Computed values

## K2TaNbO6 (#225)
RPA@r2SCAN results
formation energy per atom: -2.78 eV per atom

## TiV3C2AsP (#8)
DFT-HSE06 results
remark: doubtful: it includes the strain energy of another functional's geometry
formation energy per atom: -0.85 eV per atom

## Hf2Zr2NbN5 (I4mm)
vdW-DF3-opt1 results
remark: doubtful: it includes the strain energy of another functional's geometry
formation energy per atom: -1.88 eV per atom

## Ba6Os2N6O (#148)
r2SCAN+D3(BJ) results
formation energy per atom: -1.02 eV per atom

## Cd3Zn2Se2Te3 (#160)
DFT-r2SCAN results
formation energy per atom: -0.64 eV per atom

## MgNi4Ga3 (R-3m)
SevenNet-l3i5 (machine-learned potential) results
formation energy per atom: -0.37 eV per atom

## Ta3Al2 (#127)
MACE-MPA-0 (machine-learned potential) results
formation energy per atom: -0.19 eV per atom

## HfVO4 (#12)
DFT-PBEsol results
formation energy per atom: -2.91 eV per atom

## β-HCoO2
BEEF-vdW results
remark: doubtful: it includes the strain energy of another functional's geometry
formation energy per atom: -0.99 eV per atom

## Fe13CoIr2 (#123)
DFT (LDA) results
remark: doubtful: it includes the strain energy of another functional's geometry
formation energy per atom: 0.10 eV per atom

## Ti3Au5 (#123)
MACE-MPA-0 (machine-learned potential) results
formation energy per atom: -0.39 eV per atom

## ullmannite-type IrBiSe
DFT-r2SCAN results
formation energy per atom: -0.33 eV per atom

## Ni2ZnSn3Pb (#8)
DFT-HSE06 results
formation energy per atom: -0.11 eV per atom

## Rb2MoWCl12 (#166)
DFT-r2SCAN results
formation energy per atom: -1.38 eV per atom

## V3W3Ge2 (R32)
DFT-HSE06 results
remark: doubtful: it includes the strain energy of another functional's geometry
formation energy per atom: -0.26 eV per atom

## Y3Sn7 (Cmmm)
DFT (LDA) results
remark: doubtful: it includes the strain energy of another functional's geometry
formation energy per atom: -0.63 eV per atom